Formula  Space group  Case  Theory  Remark  Result
clean W(110) surface  -  reaction MoOF4 → MoF4* + O* at a full inhibitor layer of aniline (bound by aniline → C6H6N* + ½ H2; 2.0 per nm²), 1.48 nm² slab cell, gas phase at 10 Pa  transition-state theory on r2SCAN+rVV10  not checked against measurements; with estimated vibrations  log10 of the net rate per site in s⁻¹, ignoring competing reactions (250 °C) 4.2; log10 of the net rate per site in s⁻¹, ignoring competing reactions (400 °C) 4.1; log10 of the net rate per site in s⁻¹, ignoring competing reactions (550 °C) 4.0
free pair of neutral carbon and cesium atoms  -  different orbitals for different spins, lowest state found  scalar-relativistic r2SCAN  -  expectation value of S² (0.15 Å apart) 0.75; expectation value of S² (0.2 Å apart) 0.75; expectation value of S² (0.25 Å apart) 0.75; expectation value of S² (0.3 Å apart) 0.75; expectation value of S² (0.35 Å apart) 0.75; expectation value of S² (0.4 Å apart) 0.75
the reaction CH3C(C)CHC(C)CH3* → CH3C(C)CHC(C)CH2* + H* on Ru(0001) precovered with 3.9 O per nm²  -  1.02 nm² cell  optB88-vdW//rev-vdW-DF2  not checked against measurements  reaction energy (each species adsorbed separately) 0.63 eV
the gas-phase dissociative ionization e⁻ + HfCp(NH2)2 → Hf(NH2)2 + Cp⁺ + 2 e⁻  -  -  PBE0-D3(BJ)//ωB97X-D3(BJ)  not checked against measurements; the spin-orbit correction may lower a closed shell slightly too much  thermochemical threshold energy at 0 K 12.60 eV
4H-SiC  -  Oᵢ defect, N↑ − N↓ equivalent to 1 μB at q = +1 and 0 μB at q = 0, higher-lying local minimum at q = 0  r2SCAN  -  mass-weighted displacement ΔQ between the charge states (+1/0) 3.68 amu^½ Å; largest displacement of an atom between the charge states (+1/0) 0.46 Å
HfO₂  Pca2₁, No. 29  Ta(Hf) defect, energetically preferred configuration in each charge state  DD-r2SCAN  the supercell may bias an open shell's anisotropy; not checked against measurements  slope of the formation energy with tensile biaxial strain in the (001) plane (charge -1, Fermi level at the valence band top) -26 meV/%; slope of the formation energy with tensile strain under uniaxial stress along [100] (charge -1, Fermi level at the valence band top) 23 meV/%
gas-phase ion-pair formation e⁻ + Ru(allyl)I → RuI⁻ + allyl⁺ + e⁻  -  -  r2SCAN-D4//ωB97X-D3(BJ)  not checked against measurements  thermochemical threshold energy at 0 K 9.86 eV
the gas-phase reaction La(iPrCp)3 + HF → La(iPrCp)2F + iPrCpH  -  -  ωB97M-V//PBE0-D3(BJ)  not checked against measurements  reaction enthalpy at 298 K -8.5 kJ/mol; Gibbs energy of reaction at 298 K and 1 bar -29 kJ/mol; Gibbs energy of reaction at 500 K and 1 bar -44 kJ/mol; Gibbs energy of reaction at 700 K and 1 bar -58 kJ/mol
clean Cu(111) surface  -  reaction Hf(NMe2)4 → Hf(NMe2)3* + NMe2* (Hf(NMe2)4 = tetrakis(dimethylamido)hafnium) at a full inhibitor layer of diethyl sulfide (bound by Et2S → C4H9S* + ½ H2; 2.7 per nm²), 1.48 nm² slab cell, gas phase at 10 Pa  transition-state theory on rev-vdW-DF2//r2SCAN+rVV10  not checked against measurements; from a constrained structure, not a true saddle; the inhibitors move aside, over an unknown barrier; with estimated vibrations  log10 of the rate constant of the reaction from the adsorbed state in s⁻¹ (250 °C) -4.3
ionizing electron–Mo(OH)₃ collision in the gas phase that yields the Mo(OH)₂ cation, a neutral OH fragment and 2 free electrons  -  -  B2GP-PLYP-D3(BJ)//ωB97X-D3(BJ)  not checked against measurements  thermochemical threshold energy at 0 K 11.43 eV
Pd_3 on clean α-Al₂O₃(0001)  -  most stable configuration found, no reaction with the surface  rev-vdW-DF2  the same calculation in r2SCAN+rVV10 missed its lab check; the flat form isn't level  binding energy per atom against isolated adatoms (positive if bound) 0.60 eV; energy to detach one atom as an isolated adatom 1.11 eV; energy per atom relative to the bulk metal 1.81 eV; binding energy per atom against free atoms (positive if bound) 2.21 eV
zinc-blende InAs  F-43m, No. 216  Hf(In) defect, μi = μi(pure element) for every species  r2SCAN+rVV10 with HSE06 band edges  not checked against measurements  formation energy with Fermi level in mid gap -0.46 eV; most stable charge with Fermi level in mid gap 1 e
InGaZnO4  P2/m  Zn on Ga's site next to a vacancy of O, Ga and Zn ordered in rows, charge -1, on the O site with 2 Ga at 1.88 to 2.15 Å and 2 Zn at 1.97 Å, atom: O with 1 Ga at 1.86 Å and 3 Zn at 1.95 to 2.20 Å, 2.1 Å from the defect  HSE06 ΔSCF on r2SCAN geometries  such values missed their lab check  core-level O 1s binding-energy shift (relative to the same site in the perfect crystal) -0.98 eV; core-level O 1s binding-energy shift (relative to the mean over O's sites in the perfect crystal) -0.71 eV
amorphous 1:4:1 indium-gallium-zinc oxide  -  O atom (bonded to 4 Ga; 3.62 Å from the defect) at an O vacancy (charge 0; the missing O was bonded to 3 Ga; nearest metals Ga at 1.6 Å, Ga at 1.7 Å, Ga at 2.4 Å, Ga at 2.8 Å and Ga at 3.2 Å)  r2SCAN  not checked against measurements; a learned potential made the glass; with the core hole its sign may differ  initial-state O 1s binding-energy shift (relative to its element's mean in the defect-free film) -0.31 eV; initial-state O 1s binding-energy shift (relative to the same atom without the defect) 0.03 eV
(101) surface of α-cristobalite SiO₂ at a coverage of 4.9 NH₂ nm⁻²  -  inhibitor layer of butanethiol (bound by BuSH + NH2* → C4H9S* + NH3), simulation cell cross-section 1.63 nm²  r2SCAN+rVV10  this method missed its lab check on layers' densities and losses; the slab has a lower form; this layer may not form  reaction energy per added molecule (from 0 to 0.6 per nm²) -0.20 eV; reaction energy per added molecule (from 0.6 to 1.2 per nm²) -0.23 eV; reaction energy per added molecule (from 1.2 to 1.8 per nm²) -0.25 eV; reaction energy per added molecule (from 1.8 to 2.5 per nm²) -0.10 eV; reaction energy per added molecule (from 2.5 to 3.1 per nm²) -0.20 eV; reaction energy per added molecule (from 3.1 to 3.7 per nm²) -0.26 eV
H-Si(110) surface with each top Si atom singly terminated  -  etch step (*Si)SiF3 + HF(g) → *SiH + SiF4(g) (HF breaking the last Si-Si back bond; once the site has reacted with 2 HF), supercell cross-section 1.25 nm²  HSE06-D3(BJ)//r2SCAN+rVV10 with a CCSD(T) cluster correction  r2SCAN+rVV10 missed its lab check on barriers; may include the relief of strain in an etched pit  reverse barrier (from the adsorbed products) 4.63 eV
Si–O bond cleavage in Si(OSiH₃)₂F-OSiH₃ (SiO₂ cluster model) by HF with acetic acid in aqueous solution  -  associative reaction path, 1 M etchant as a preformed complex, 3 added explicit waters  ωB97M-V/SMD//B3LYP-D4  this method missed its lab check  gas-phase electronic part of the Gibbs energy barrier at 25 °C -21.2 kJ/mol; continuum solvation part of the Gibbs energy barrier at 25 °C -11.5 kJ/mol; zero-point part of the Gibbs energy barrier at 25 °C 11.6 kJ/mol; thermal enthalpy part of the Gibbs energy barrier at 25 °C -2.6 kJ/mol; entropic (-TΔS) part of the Gibbs energy barrier at 25 °C 67.7 kJ/mol
polar orthorhombic (Pca21) Hf0.5Zr0.5O2 with Sc on 6.25% of the cation sites, compensating vacancies on 1.56% of the O sites and uncompensated vacancies on 1.56% of the O sites  -  stress-free, one quasi-random Hf15Zr15Sc2O62 cell, uniform polarization reversal with oxygen crossing the cation planes, through Pbcm  LDA  not checked against measurements  switching barrier 142.3 meV per formula unit; energy of the reversed state relative to the start, with the dopants left in place 7.3 meV per formula unit; spontaneous polarization (half the charge switched along c) 65.9 μC/cm²
Si–Br bond scission in adsorbed SiBr on Mo(110) with a Si precoverage of 14.3 × 10^14 cm⁻²  -  cell cross-section 1.12 nm^2  RPBE//rev-vdW-DF2  not checked against measurements; the surface itself rearranges; the layer rearranges into a higher form than its reference, and a lower one may exist  reaction energy (each species adsorbed separately) 0.13 eV
reaction LaCl₃(g) + e⁻ → LaCl₂⁺(g) + Cl(g) + 2e⁻  -  -  r2SCAN-D4//ωB97X-D3(BJ)  not checked against measurements  thermochemical threshold energy at 0 K 11.19 eV
gas-phase dissociative ionization e⁻ + NiCpF → NiF⁺ + Cp + 2 e⁻  -  -  ωB97M-V//ωB97X-D3(BJ)  not checked against measurements  thermochemical threshold energy at 0 K 12.78 eV
Si (Fd-3m) substitutionally doped with 1.5×10²¹ cm⁻³ In (3.12 at.%)  -  neutral dopants on a regular lattice, r2SCAN cell of the dopant-free crystal, SOC off  LAK on r2SCAN geometries  not checked against measurements  Fermi level below the valence band edge 0.329 eV; Fermi level below the conduction band edge 1.235 eV
Al-terminated CsCl-type NiAl(100) under a thin melt-quenched TaN layer  -  layer areal density 44 atoms/nm², average of 2 samples, 131 Å² in-plane cell  r2SCAN  not checked against measurements; a learned potential made the layer  fraction of reflected electrons that keep their in-plane wavevector 0.34; fraction of electrons reflected into another band 0.16
S substituting for Ti at the coincidence interface of C54 TiSi2(001) with Ta-terminated WC-type TaN(0001)  -  a single solute atom per 1.38 nm², 7:19 in-plane cell ratio, misoriented by 4.2°, TaN strained -1.2%/-1.8%, shortest axis taken as a and longest as c  r2SCAN  not checked against measurements; an idealized interface, with no sites tried inside the TaN; the host has moments that may be an artifact; the conductor would break within itself first  free-surface segregation energy from a substitutional site in bulk TiSi2 (negative if bound) (solute on the TaN fracture surface) -6.96 eV
breakdown of adsorbed Al(N(CH₃)₂)2Br into surface-bound Al(N(CH₃)₂)Br and N(CH₃)₂ fragments on the aluminum-terminated (110) face of Al₃Ta  -  -  harmonic transition-state theory on RPBE//rev-vdW-DF2  -  log10 of the forward rate constant in s⁻¹ (200 °C) 3.4; log10 of the forward rate constant in s⁻¹ (300 °C) 5.1; log10 of the forward rate constant in s⁻¹ (400 °C) 6.3; log10 of the backward rate constant in s⁻¹ (300 °C, per site at unit coverages) 5.4; log10 of the reaction probability per collision from the gas (300 °C) -1.8
CoCl₂ (10-14) surface  -  reaction Co* + 2 Cl* + NMe3(g) → Co vacancy + CoCl2(NMe3)(g) at a top Co atom (originally bonded to 5 Cl), 1.49 nm^2 surface supercell  HSE06-D3(BJ)//r2SCAN+rVV10  not checked against measurements  overall reaction energy per atom removed 1.69 eV
clean (010)-oriented NiSi surface (Pnma convention, b shorter than a and c)  -  Cl atom (bonded to Hf, and to Ni of the surface; one of 2 alike) of intact adsorbed HfCl4, surface coverage 0.89 nm⁻²  r2SCAN ΔSCF on r2SCAN+rVV10 geometries  its lab check passed, but had no case like this; the thin slab distorts; the surface is metastable, as it has a lower form  core-level Cl 2p3/2 binding energy (from the Fermi level, calibrated to one measured line) 198.96 eV
amorphous 5:1:6 indium-gallium-zinc oxide  -  O atom (bonded to 1 Ga and 2 Zn; 2.70 Å from the defect) at an O vacancy holding one H (charge +1; as H on metal; the missing O was bonded to 1 In, 1 Ga and 2 Zn; nearest metals Zn at 1.9 Å, In at 2.0 Å, Ga at 2.9 Å, Zn at 3.5 Å and Zn at 3.6 Å)  r2SCAN  not checked against measurements; a learned potential made the glass; includes a lasting rearrangement of the glass; without the cell's charged background, about 0.2 eV higher per unit of positive charge; with the core hole its sign may differ  initial-state O 1s binding-energy shift (relative to its element's mean in the defect-free film) -0.16 eV; initial-state O 1s binding-energy shift (relative to the same atom without the defect) 0.04 eV
bixbyite In₂O₃  -  Nᵢ defect, charge 0, spin 1/2, about C1 symmetry, nucleus: In with 6 O at 2.07 to 2.30 Å, 2.99 Å from the atom with the most spin  HSE06  the isotropic part lacks core polarization  isotropic ¹¹⁵In hyperfine coupling a -48.8 MHz; axial ¹¹⁵In hyperfine coupling b (A∥ = a + 2b) 0.96 MHz
gaseous IrF2(OH)  -  name: difluoro(hydroxo)iridium  ωB97M-V//ωB97X-D3(BJ)  -  ground-state spin multiplicity 3
Hdmap adsorbed on Ni(111)  -  Hdmap: 1-dimethylamino-2-propanol  optB88-vdW//rev-vdW-DF2  the same calculation in rev-vdW-DF2 missed its lab check  adsorption energy (negative if bound) -1.25 eV; formation energy (against CH4(g), H2O(g), NH3(g) and H2(g)) 3.23 eV
gaseous NbOF  -  name: fluorooxoniobium  ωB97M-V without VV10//ωB97X-D3(BJ)  -  dipole moment 4.11 D